DFT results

Q: What does DFT (LDA) give for Ta4TiCrFe2 [No. 123]?
A: The density of states N(E) averaged over approximately EF ± 0.2 eV is 0.629 states/eV per atom, the spin polarization near EF is 6.41 %, the largest atomic spin magnetic moment is 0.302 μB and the orbital magnetic moment μL of the most magnetic species is 0.014 μB.

Q: What does hybrid DFT (HSE06) give for ZrCr2SiC4 [P3m1]?
A: The density of states N(E) averaged over approximately EF ± 0.2 eV is 0.209 states/eV per atom.

Task: estimate the DFT-PBEsol result for Pt7AlGe2 [No. 139].
Answer: density of states N(E) averaged over approximately EF ± 0.2 eV 0.449 states/eV per atom

Task: estimate the HSEsol result for Ti3RuZn2 [P4/mmm].
Answer: density of states N(E) averaged over approximately EF ± 0.2 eV 0.211 states/eV per atom